We ran r²SCAN on Ag$_2$MgGaS$_4$ (space group No. 82) and found that its resistivity–mean free path product along the worst axis is 44.9 ×10⁻¹⁶ Ω m² and its current spin polarisation P is -27 %. When Au$_2$Zn (space group No. 139) is calculated with r²SCAN, the resistivity–mean free path product along the worst axis is 9.41 ×10⁻¹⁶ Ω m².